First-principles data

Formula  Space group  Method  Computed onset above band gap [eV]  Onset of direct absorption at 10 per μm [eV]  Direct absorption at 589 nm [per μm]  Efficiency of an ideal solar cell 0.5 μm thick by direct absorption [%]
cesium cadmium uranium iodide (CsCdUI6)  P312  r²SCAN+U shifted to the HSE06 gap  0.11  2.34  0.00  7.8
Cl3Cs2O2Rb5  I4/mmm  r²SCAN+rVV10 shifted to the HSE06 gap  0.27  5.67  0.44  13.7